{"compound": "cubic LiSrRhH6", "space_group": "F-43m, no. 216", "method": "DFT-r2SCAN", "shortest Rh–H distance [Å]": 1.65, "shortest Li–H distance [Å]": 2.58, "shortest Sr–H distance [Å]": 2.58}
{"compound": "cubic Pb2Ac2O7", "space_group": "Fd-3m, no. 227", "method": "DFT-r2SCAN", "shortest Pb–O distance [Å]": 2.20, "shortest Ac–O distance [Å]": 2.43}
{"compound": "LiMgPdSn-type MnFeCoSi", "method": "DFT-r2SCAN", "shortest Fe–Si distance [Å]": 2.41, "shortest Mn–Co distance [Å]": 2.41, "shortest Mn–Fe distance [Å]": 2.41}
{"compound": "hexagonal ordered CeI1.5Cl1.5", "space_group": "P-6, no. 174", "method": "r2SCAN+U", "shortest Ce–Cl distance [Å]": 2.94, "shortest Ce–I distance [Å]": 3.27}
{"compound": "tetragonal Ca5PtAu4", "space_group": "P4/mmm, no. 123", "method": "DFT-r2SCAN", "shortest Ca–Pt distance [Å]": 3.03, "shortest Ca–Au distance [Å]": 3.11}
{"compound": "monoclinic Mn3Sc3S8", "space_group": "C2/m, no. 12", "method": "DFT-r2SCAN", "shortest Mn–S distance [Å]": 2.37, "shortest Sc–S distance [Å]": 2.55}
{"compound": "tetragonal Sr2YPt4Zn3", "space_group": "P-4m2, no. 115", "method": "DFT-r2SCAN", "shortest Pt–Zn distance [Å]": 2.55, "shortest Y–Pt distance [Å]": 2.77, "shortest Sr–Zn distance [Å]": 3.25}
{"compound": "orthorhombic Am3Si4", "space_group": "Immm, no. 71", "method": "DFT-r2SCAN", "Si–Si nearest-neighbor distance [Å]": 2.34, "shortest Am–Si distance [Å]": 3.05}
{"compound": "orthorhombic LaScCu10", "space_group": "Pmmm, no. 47", "method": "DFT-r2SCAN", "Cu–Cu nearest-neighbor distance [Å]": 2.43, "shortest Sc–Cu distance [Å]": 2.75, "shortest La–Cu distance [Å]": 2.95}
{"compound": "tetragonal Ba2Au7Bi", "space_group": "P-4m2, no. 115", "method": "DFT-r2SCAN", "Au–Au nearest-neighbor distance [Å]": 2.66, "shortest Au–Bi distance [Å]": 2.92, "shortest Ba–Au distance [Å]": 3.43}
{"compound": "monoclinic C13H11N", "space_group": "Pc, no. 7", "method": "r2SCAN+rVV10", "shortest C–H distance [Å]": 1.08, "shortest C–N distance [Å]": 1.34, "C–C nearest-neighbor distance [Å]": 1.35}
{"compound": "orthorhombic Y2TiS5", "space_group": "Pnma, no. 62", "method": "DFT-r2SCAN", "shortest Ti–S distance [Å]": 2.41, "shortest Y–S distance [Å]": 2.79}
{"compound": "SrFe6Ge6", "space_group": "P6/mmm", "method": "DFT-r2SCAN", "Ge–Ge nearest-neighbor distance [Å]": 2.47, "shortest Fe–Ge distance [Å]": 2.53, "shortest Sr–Ge distance [Å]": 2.88}
{"compound": "rhombohedral KDyO2", "space_group": "R-3m, no. 166", "method": "DFT-r2SCAN", "shortest Dy–O distance [Å]": 2.30, "shortest K–O distance [Å]": 2.78}
{"compound": "Cs3CuHf2Te10", "space_group": "P-1", "method": "r2SCAN+rVV10", "shortest Cu–Te distance [Å]": 2.55, "Te–Te nearest-neighbor distance [Å]": 2.80, "shortest Cu–Hf distance [Å]": 2.84, "shortest Hf–Te distance [Å]": 2.84, "shortest Cs–Cu distance [Å]": 3.71, "shortest Cs–Te distance [Å]": 3.71}
{"compound": "triclinic YS2Br2", "space_group": "P-1, no. 2", "method": "r2SCAN+rVV10", "S–S nearest-neighbor distance [Å]": 1.99, "shortest Y–Br distance [Å]": 2.78}
{"compound": "trigonal NaCuAlF6", "space_group": "P-31c, no. 163", "method": "DFT-r2SCAN", "shortest Al–F distance [Å]": 1.81, "shortest Cu–F distance [Å]": 2.02, "shortest Na–F distance [Å]": 2.32}
{"compound": "CsHICl", "space_group": "Pm", "method": "r2SCAN+rVV10", "shortest H–Cl distance [Å]": 1.39, "shortest H–I distance [Å]": 2.16, "shortest Cs–Cl distance [Å]": 3.62}
{"compound": "orthorhombic CeRu2CP", "space_group": "Cmcm, no. 63", "method": "DFT-r2SCAN", "shortest Ru–C distance [Å]": 1.87, "shortest Ru–P distance [Å]": 2.44, "shortest Ce–C distance [Å]": 2.68}
{"compound": "monoclinic Ba4AgGe", "space_group": "C2/c, no. 15", "method": "DFT-r2SCAN", "shortest Ba–Ag distance [Å]": 3.35, "shortest Ba–Ge distance [Å]": 3.45}
{"compound": "orthorhombic BaSrCuSi3", "space_group": "Fmmm, no. 69", "method": "DFT-r2SCAN", "shortest Cu–Si distance [Å]": 2.33, "shortest Sr–Si distance [Å]": 3.38, "shortest Ba–Si distance [Å]": 3.40}
{"compound": "hexagonal U3ScSb5", "space_group": "P6_3/mcm, no. 193", "method": "r2SCAN+rVV10", "shortest Sc–Sb distance [Å]": 2.93, "Sb–Sb nearest-neighbor distance [Å]": 3.12, "shortest U–Sb distance [Å]": 3.18}
{"compound": "Zn2MnSiO4(OH)2", "space_group": "P21/c", "method": "r2SCAN+U", "shortest H–O distance [Å]": 0.97, "shortest Si–O distance [Å]": 1.63, "shortest Zn–O distance [Å]": 1.93, "shortest Mn–O distance [Å]": 2.17}
{"compound": "orthorhombic RbCeScSe5", "space_group": "Cmcm, no. 63", "method": "r2SCAN+rVV10", "Se–Se nearest-neighbor distance [Å]": 2.36, "shortest Sc–Se distance [Å]": 2.68, "shortest Ce–Se distance [Å]": 2.91, "shortest Rb–Se distance [Å]": 3.46}